{"formula": "In2Te2Se", "sg": "Cc", "xc": "r2SCAN+rVV10", "magnetic moment [μB per atom]": 0.00}
{"formula": "KAg2SbS4", "sg": "I-42m, No. 121", "xc": "hybrid DFT (HSE06)", "theoretical band gap [eV]": 1.71}
{"formula": "orthorhombic silicon diselenide", "sg": "Ibam, No. 72", "xc": "rev-vdW-DF2", "density [g/cm³]": 3.71, "energy above competing phases [meV/atom]": 18, "measured": "density 3.65 g/cm³"}
{"formula": "D019 WCo3", "sg": "P6_3/mmc, No. 194", "xc": "DFT (r2SCAN)", "density [g/cm³]": 13.02, "energy above competing phases [meV/atom]": 88, "cohesive energy [eV/atom]": 5.45, "states at Fermi level [per eV per atom]": 0.67}
{"formula": "MgAl2GeN4", "sg": "Pmn21", "xc": "DFT (r2SCAN)", "binding energy of a hydrogen-like donor [meV]": 63.8, "orbital radius of a hydrogen-like donor [Å]": 13.4, "static permittivity that screens a point charge": 8.4}
{"formula": "Ba2ZnV2O8", "sg": "P2_1/c, No. 14", "xc": "r2SCAN+U", "shear modulus [GPa]": 28, "Young's modulus [GPa]": 75}
{"formula": "Ge3SeS2", "sg": "P3m1, No. 156", "xc": "hybrid DFT (HSE06)", "theoretical least direct gap [eV]": 0.67, "theoretical band gap with spin-orbit coupling [eV]": 0.67}
{"formula": "BaMnF5", "sg": "P212121", "xc": "TASK", "theoretical excess of the least direct gap over the band gap in TASK [eV]": 0.01}
{"formula": "Ca2HfO4", "sg": "Pbam, No. 55", "xc": "TASK", "theoretical band gap [eV]": 5.54}
{"formula": "LaIrO4", "sg": "P2_1/c, No. 14", "xc": "DFT (r2SCAN)", "density [g/cm³]": 7.91, "energy above competing phases [meV/atom]": 140, "cohesive energy [eV/atom]": 5.69}
{"formula": "Pb15BiTe16", "sg": "Im-3m, No. 229", "case": "(310) surface", "xc": "DFT (r2SCAN)", "surface energy [J/m²]": 0.24}
{"formula": "beta-silver telluride", "xc": "r2SCAN+rVV10", "density [g/cm³]": 8.45, "energy above competing phases [meV/atom]": -46, "cohesive energy [eV/atom]": 3.03, "states at Fermi level [per eV per atom]": 0.01, "measured": "density 8.4 g/cm³ (hessite, calculated from X-ray cell), cohesive energy 2.82 eV per atom (heats of formation)"}
{"formula": "Zr2Pd2Au", "sg": "Cmcm", "xc": "DFT (r2SCAN)", "shear modulus [GPa]": 50, "Young's modulus [GPa]": 134}
{"formula": "Cd2CoTeO6", "sg": "P2_1/c, No. 14", "xc": "r2SCAN+U", "formation energy [eV per atom]": -1.36}
{"formula": "Sr8Al7", "sg": "P213", "case": "interstitial B", "xc": "DFT (r2SCAN)", "binding energy of one added B atom [eV]": -0.56, "volume that one added B atom takes up [Å³]": 9.1, "change of the cell's net moment with one B atom added [μB]": -2.29}
{"formula": "wurtzite magnesium telluride", "xc": "hybrid DFT (HSE06)", "theoretical least direct gap [eV]": 3.36, "measured": "band gap 3.49 eV (β, wurtzite, direct)"}
{"formula": "ordered Sc3In0.875Ga0.125S6", "sg": "R3, No. 146", "xc": "r2SCANh", "theoretical band gap with spin-orbit coupling [eV]": 2.25, "density [g/cm³]": 3.41, "energy above competing phases [meV/atom]": 53}
{"formula": "In2GeS", "sg": "I-42d, No. 122", "xc": "DFT (r2SCAN)", "energy of the cheapest swap of two unlike atoms [eV]": 1.57}
{"formula": "PbBi16O19(SO3)7", "sg": "P1, No. 1", "xc": "hybrid DFT (HSE06)", "theoretical band gap [eV]": 2.81}
{"formula": "Dy2MgSi2", "sg": "P4/mbm, No. 127", "case": "(210) surface", "xc": "DFT (r2SCAN)", "work function [eV]": 4.04}
{"formula": "vasilite (Pd16S7)", "case": "(111) surface", "xc": "DFT (r2SCAN)", "adsorption energy of whole H2O in r2SCAN [eV]": -0.98}
{"formula": "Ca3PbTe4", "sg": "Cmmm, No. 65", "xc": "hybrid DFT (HSE06)", "theoretical least direct gap [eV]": 2.79, "theoretical band gap with spin-orbit coupling [eV]": 2.18}
{"formula": "Y3Bi2Te", "sg": "Immm, No. 71", "xc": "r2SCAN+rVV10", "density [g/cm³]": 7.39, "energy above competing phases [meV/atom]": 0, "cohesive energy [eV/atom]": 4.74, "states at Fermi level [per eV per atom]": 0.32}
{"formula": "Gd2Ni2Zn", "sg": "Immm, No. 71", "xc": "DFT (r2SCAN)", "largest atomic moment [μB]": 7.13, "magnetisation [T]": 0.00, "size of the spin polarisation at Fermi level [%]": 0.00, "lead of parallel spins over the best other order [meV per magnetic atom]": -15}
{"formula": "NaCaSi4", "sg": "R3m, No. 160", "xc": "DFT (r2SCAN)", "density [g/cm³]": 2.19, "energy above competing phases [meV/atom]": 48, "cohesive energy [eV/atom]": 3.83, "states at Fermi level [per eV per atom]": 0.27}
{"formula": "copper manganite (CuMn2O4)", "sg": "Imma, No. 74", "xc": "DFT (r2SCAN)", "theoretical least direct gap [eV]": 0.48}
{"formula": "BaBS3", "sg": "P1, No. 1", "case": "(112) surface", "xc": "r2SCAN+rVV10", "surface energy [J/m²]": 0.35}
{"formula": "Ba24MnSn7O40", "sg": "I-4, No. 82", "xc": "DFT (r2SCAN)", "bulk modulus [GPa]": 47}
{"formula": "Hf6Fe16Si7", "sg": "Fm-3m, No. 225", "xc": "DFT (r2SCAN)", "bulk modulus [GPa]": 160}
{"formula": "K3Bi2I6Br3", "sg": "P-3m1", "xc": "r2SCAN+rVV10", "density [g/cm³]": 4.22, "energy above competing phases [meV/atom]": 76, "cohesive energy [eV/atom]": 2.55}
{"formula": "LiBeBO3", "sg": "P21/c", "xc": "r2SCAN+rVV10", "magnetic moment [μB per atom]": 0.00}
{"formula": "KAgZrS3", "sg": "Cmcm, No. 63", "xc": "DFT (r2SCAN)", "electronic permittivity by r2SCAN": 6.75}